DFT results

Formula, Symmetry, System, Method, Density of states within about 0.2 eV of the Fermi level [states/eV per atom], Energy relative to the unstrained cell [meV/atom], Shear stress [GPa]
CaZn, No. 63, "+2.4% shear, axes [100] and [010]", DFT (LDA), 0.828, 0.799, 0.430